Task: estimate the WC result for boron subphosphide (B₆P) [R3̄m, no. 166] (+2.4% biaxial strain in (0001), no Poisson relaxation).
Answer: average electron effective mass 0.37 m_e

Task: estimate the WC result for rock salt barium monotelluride (+2% biaxial strain in (110), no Poisson relaxation) (remark: doubtful).
Answer: average electron effective mass 0.37 m_e

Task: estimate the r²SCAN result for calcium carbodiimide (CaCN₂) [R3̄m, no. 166].
Answer: average electron effective mass 0.59 m_e

Q: What does LDA give for KAs₄O₆I [P6/mmm, no. 191]?
A: The average electron effective mass is 0.63 m_e.

Task: estimate the PBEsol result for AlB₅N₆ [P31m, no. 157].
Answer: average electron effective mass 0.45 m_e

Task: estimate the optB88-vdW result for cubic aluminium antimonide (+2.25% axial strain in the [111] direction) (remark: doubtful).
Answer: average electron effective mass 0.07 m_e
As measured, unstrained AlSb (F-43m) has an electron mass of 0.3 m_e (approximate).

Task: estimate the r²SCAN result for wurtzite aluminium nitride [P6₃mc, no. 186].
Answer: average electron effective mass 0.31 m_e

Task: estimate the rSCAN result for digold sulfide (Au₂S) [Pn3̄m, no. 224] (at 2 GPa).
Answer: average electron effective mass 0.20 m_e

Task: estimate the LDA result for K4ZnAs2 [R-3m] (at 1.5 GPa).
Answer: average electron effective mass 0.24 m_e

Task: estimate the WC result for ceria (ceric oxide) (+0.75% biaxial strain parallel to (001)) (remark: doubtful).
Answer: average electron effective mass 3.35 m_e

Task: estimate the WC result for beta-carborundum (+2.4% axial strain in the [110] direction) (remark: doubtful: differences from other cells or methods may come from unequal k-meshes, smearings or other settings).
Answer: average electron effective mass 0.30 m_e
When unstrained SiC (zincblende, F-43m) is measured, the electron mass is 0.31 m_e.

Task: estimate the PBE result for Cs3LiF4 [Pm-3m].
Answer: average electron effective mass 0.58 m_e